DFT results

- Ba2ZnSi2O7 in C2/c, point defect Cl_O (site 4 of 4), on 1 of 14 sublattice sites: r²SCAN+D3(BJ) net spin moment of the cell 1 μB, largest spin moment on one atom 0.118 μB